Computed values

## a-InGaZnO4 at a low density of 5.53 g/cm³, O atom (bonded to 2 In, 1 Ga and 1 Zn at 1.95 to 2.37 Å), melt-quench model no. 7, without defects
DFT-r2SCAN results
remark: such values missed their lab check; a learned potential made the glass
¹⁷O quadrupole coupling constant (C_Q): 2.89 MHz
EFG asymmetry parameter η: 0.16